{"formula": "Zr₆AlN", "sg": "No. 148", "xc": "GGA-PBEsol", "intrinsic resistivity at 300 K [μΩ·cm]": 86}
{"formula": "TaB", "sg": "Cmcm", "expt.": "resistivity 100 μΩ cm (293 K)", "xc": "r²SCAN", "intrinsic resistivity at 300 K [μΩ·cm]": 9}
{"formula": "NiSbTe", "sg": "No. 31", "xc": "GGA-PBEsol", "intrinsic resistivity at 300 K [μΩ·cm]": 18}
{"formula": "Sc4TiC4", "sg": "I4/m", "xc": "r²SCAN", "intrinsic resistivity at 300 K [μΩ·cm]": 84}